First-principles data

Compound & Symmetry & Case & Functional & Remark & Result \\
\hline
L11 CuNi & - & - & optB88-vdW & doubtful & average DOS within approximately ±0.4 eV of the Fermi level 1.141 states/eV per atom; electron spin polarization in an energy window around E$_{F}$ -16.66 %; max. atomic spin moment m$_{s}$ 0.176 μ_B \\
delafossite copper indium oxide & R$\bar{3}$m, No. 166 & - & DFT-PBEsol & - & theoretical minimum direct band gap 0.699 eV \\
Si$_{2}$CN$_{4}$ & Aea2, No. 41 & +2.4% strain applied along the [100] axis & optB88-vdW & - & theoretical minimum direct band gap 4.561 eV \\
K$_{5}$AgO$_{2}$Po & P4/mmm, No. 123 & - & r²SCAN+D3(BJ)-ATM & without LO-TO splitting & ω$_{max}$(Γ) 535 cm-1 \\